With LDA, we obtain for a neutral silicon vacancy (V_Si) (site 2 of 4) in C1 Ge1 Si2 (Pmc21) (32-atom cell, from the pure elements) (remark: doubtful: it includes the strain energy of another functional's geometry) an E_f of 2.05 eV.
Calculations on Sn1 Ti1 Zr1(001) (P4/nmm) (7.7 Å film) with PBEsol yield a work function Φ of 3.72 eV.
Calculations on neutral copper in an interstitial position (Cu_i) in Ba1 Bi1 O6 Pt1 (P312) (27-atom cell, from the pure elements) with r2SCAN yield an E_f of -2.44 eV.
With HISS, we obtain for Ba1 Cd1 S2(001) (Pnma) (6.9 Å film) an EA of 3.41 eV.
With HISS, we obtain for ilmenite-type ZnSiO3(11-20) (R-3) (7.1 Å film) a calculated band gap of 5.71 eV.
Calculations on Zr5Ge4 (P63/mcm) with r2SCAN yield a lattice parameter a of 8.328 Å and a unit-cell parameter c of 5.717 Å.
Calculations on a neutral calcium vacancy (V_Ca) (14-fold site) in B1 Ca1 Pt3 (P-31m) (30-atom cell) with r2SCAN yield a mean outward relaxation of the nearest neighbours around the defect of -0.056 Å and a maximum displacement of a host atom from its unrelaxed position of 0.622 Å.
With HSEsol, we obtain for Ba2Au2Sn (Immm) an electronic DOS in a window of about ±0.2 eV centered on the Fermi energy of 0.247 states/eV per atom.
With PBEsol, we obtain for an antimony-for-phosphorus substitution (Sb_P) (site 2 of 2) in Cs1 H3 O6 P2 (P-1) (1 in 4) a lattice parameter a of 7.588 Å, a unit-cell edge length b of 7.770 Å, a unit-cell parameter c of 8.100 Å, a mean dopant-site bond length (CN = 3) of 1.920 Å and a ΔV/V (per-atom volumes) of 6.870 %.
Calculations on TaNiGa (P-62m) with r²SCAN+rVV10 yield an enthalpy of formation of -0.37 eV per atom.
Calculations on a phosphorus-for-sulfur substitution (P_S) in ullmannite-type IrSbS (1 in 8) with LDA yield a calculated max. energy gap near E_F of 1.162 eV and a calculated E_LUMO − E_HOMO of 0.000 eV.
With r2SCAN, we obtain for a lanthanum-for-yttrium substitution (La_Y) in Ge4 Ni1 Pt3 Y2 (C222) (1 in 6) a substitutional energy of -0.28 eV.
Calculations on the (100) surface of TaW4Mo4 (I4/mmm) (4.7 Å film) with HSE06 (remark: doubtful: it includes the strain energy of another functional's geometry) yield a surface energy of 4.36 J m⁻².
Calculations on La1 Te4 Tl5(110) (C2/m) (8.9 Å film) with LDA yield a VBM depth below vacuum of 4.76 eV.
Calculations on Al2 Ga2 In1 Sb5 (Cm) with optPBE-vdW (remark: doubtful: it includes the strain energy of another functional's geometry) yield an enthalpy of formation of -0.16 eV per atom.
With r2SCAN, we obtain for Co2 Ga3 Ti1 (Cmcm) (remark: doubtful: the average over energy may be far from the value at the Fermi level itself, and can even change the other way) an electronic DOS in a window of about ±0.4 eV centered on the Fermi energy of 0.687 states/eV per atom.